When hydrogen interstitial (H_i) in a-In-Ga-Zn-O with In:Ga:Zn = 1:4:1 (174-atom model no. 3) is calculated with HISS + transition-state theory with r2SCAN prefactors (remark: a learned potential made the glass; the activation energy is too high, to judge by measurements), the log10 of the frequency factor D_0 for diffusion in cm²/s, charge +1, 100–400 °C is -1.3.
We ran HISS + transition-state theory with r2SCAN prefactors on O vacancy in amorphous In–Zn–O with a cation ratio In:Zn of 1:1 (162-atom model no. 7) (remark: a learned potential made the glass; not checked against measurements; corrected for the glass's own relaxation) and found that its log10 of the frequency factor D_0 for diffusion in cm²/s, charge +2, 100–400 °C is -1.6.
When interstitial H in amorphous In-Ga-Zn oxide (In:Ga:Zn = 3:2:1) (174-atom sample no. 5) is calculated with DD-PBE0 + transition-state theory with r2SCAN prefactors (remark: a learned potential made the glass; the activation energy is too high, to judge by measurements), the log10 of the frequency factor D_0 for diffusion in cm²/s, charge +1, 100–400 °C is -2.4.
When O vacancy in amorphous In–Ga–Zn–O with a cation ratio In:Ga:Zn of 1:3:6 (154-atom model no. 5) is calculated with r2SCAN + transition-state theory (remark: a learned potential made the glass; not checked against measurements), the log10 of the frequency factor D_0 for diffusion in cm²/s, charge +2, 100–400 °C is -1.0.
We ran HISS + transition-state theory with r2SCAN prefactors on hydrogen interstitial (H_i) in a-In-Ga-Zn-O with In:Ga:Zn = 4:2:3 (168-atom model no. 2) (remark: a learned potential made the glass; the activation energy is too high, to judge by measurements) and found that its log10 of the frequency factor D_0 for diffusion in cm²/s, charge +1, 100–400 °C is -0.9.
When an O vacancy in amorphous In-Ga-Zn oxide (In:Ga:Zn = 2:1:1) (171-atom sample no. 1) is calculated with r2SCAN + transition-state theory (remark: a learned potential made the glass; not checked against measurements; corrected for the glass's own relaxation), the log10 of the frequency factor D_0 for diffusion in cm²/s, charge +2, 100–400 °C is -1.1.
When hydrogen interstitial (H_i) in a-In-Ga-Zn-O with In:Ga:Zn = 1:2:1 (171-atom model no. 5) is calculated with r2SCAN + transition-state theory (remark: a learned potential made the glass; the activation energy is too high, to judge by measurements), the log10 of the frequency factor D_0 for diffusion in cm²/s, charge +1, 100–400 °C is -1.7.